Computed values

| Crystal | Space group | Case | Functional | WF [eV] |
|---|---|---|---|---|
| Mg3Y3Cu2Ga (10-10) | P-62m | 6.4 Å film | DFT-r2SCAN | 3.06 |